{"compound": "C6N4", "space_group": "P2_1/c", "system": "at 2 gigapascals", "method": "r2SCAN+D3(BJ)", "computed smallest valence-to-conduction band gap at the same k-point [eV]": 2.017}
{"compound": "SrNbPSe2", "space_group": "P4/mmm", "method": "SevenNet-l3i5 (machine-learned potential)", "remark": "without LO-TO splitting", "highest optical phonon frequency at Γ [cm⁻¹]": 268}
{"compound": "YScCO", "space_group": "P6_3mc", "method": "DFT-PBEsol", "mh* (harmonic average over directions) [m₀]": 1.061, "median optical transition energy [eV]": 3.525}
{"compound": "Ga2Al2PAs3", "space_group": "P3m1", "method": "DFT-r2SCAN", "mh* (harmonic average over directions) [m₀]": 0.236}
{"compound": "BaLa2MgS5", "space_group": "I4/mcm", "method": "DFT-r2SCAN", "cell volume per atom [A^3/atom]": 24.9}
{"compound": "CsNa2Bi", "space_group": "Fm-3m", "system": "on the lattice of CsNa2Sb", "method": "DFT-r2SCAN", "incompressibility [GPa]": 21}
{"compound": "Y2Pt3PdAl2", "space_group": "P3m1", "system": "uniaxially strained by -1% along [0001]", "method": "DFT-r2SCAN", "mean lateral strain ε_lat [%]": 0.290}
{"compound": "Zr3TiO8", "space_group": "P-43m", "system": "at 2.5 GPa", "method": "GW (G0W0@PBEsol)", "computed smallest valence-to-conduction band gap at the same k-point [eV]": 5.427}
{"compound": "Li2US3", "space_group": "C2/m", "method": "DFT-r2SCAN", "maximum local spin moment [Bohr magnetons]": 2.047}
{"compound": "Gd4PtHg2Ga", "space_group": "Pmmm", "system": "ε = -2.25% along [010], all other strain components zero", "method": "HISS", "magnetization M [μB/atom]": 3.66}
{"compound": "ordered In0.4Ga0.6P", "space_group": "Imm2", "system": "biaxially strained by -0.8% in the (100) plane", "method": "r2SCAN+D4", "computed band-gap energy [eV]": 1.63, "measured": "In0.4Ga0.6P (alloy, F-43m): band gap = 1.85 eV (approximate, 30-35 nm film made by In ion implantation into GaP(111) and annealing)"}
{"compound": "Mg2Cd3Se3Te2", "space_group": "R3m", "system": "-1.5% biaxial strain in the (10-10) plane", "method": "DFT-HSE06", "computed band-gap energy [eV]": 1.21}
{"compound": "ordered SrMg0.5Hg1.5", "space_group": "Cm", "method": "DFT-PBEsol", "incompressibility [GPa]": 38}
{"compound": "CaAgBi", "space_group": "P6_3mc", "system": "at 2 gigapascals", "method": "PET-OMat-S (machine-learned potential)", "cell volume per atom [A^3/atom]": 26.3}
{"compound": "MgNi2Al", "space_group": "Fm-3m", "method": "DFT-HSE06", "incompressibility [GPa]": 130}
{"compound": "Pt8Ge", "space_group": "I4/mmm", "method": "optB86b-vdW", "cell volume per atom [A^3/atom]": 15.4}